Simulation summary

PtNiGeSi in P21/m by MACE-MPA-0 (machine-learned potential) -> atomic volume 14.6 Å^3/atom
hexagonal ordered W0.5Mo0.5SSe in P-6m2, #187, Sb at the W position, sublattice concentration 1/4 by PBE+D3(BJ) -> unit cell dimension a 3.301 Å, lattice constant c 12.25 Å, ⟨d⟩ from the doped site to its 6 NNs 2.561 Å, relative change in volume per atom 4.067 %
rhombohedral BiSbSeTe2 in R3m, #160, atomically thin sheet, 1 ML by PBE+D3(BJ) -> mean distance to the closest neighbouring atom 3.009 Å, thickness between the outermost atoms 7.175 Å, unit cell dimension a 4.218 Å
InAlO3 in Cm by MACE-MPA-0 (machine-learned potential) -> ΘD (elastic) 395.1 K